A (100) film of Sc2Se (about 7 Å thick, with Lu for the outermost Sc) was studied in DFT-PBEsol, where its mean density of states in a window of roughly ±0.2 eV centred on EF equals 1.006 states/eV per atom.